[r2SCAN] glassy InGaZnO4, Zn atom (neighbours O at 1.94, 2.08 and 2.10 Å; H at 1.60 Å; nearest metal In at 2.88 Å; 1.6 Å from the defect) at interstitial H (charge -1; as H on metal; nearest metals Zn at 1.6 Å, In at 2.0 Å, Zn at 2.5 Å, Zn at 2.5 Å and Ga at 3.0 Å) (remark: such values missed their lab check; a learned potential made the glass; usually not the lowest form at this charge; the sign means little, as η is near 1): C_Q(⁶⁷Zn) = -35.2 MHz, quadrupolar asymmetry = 0.98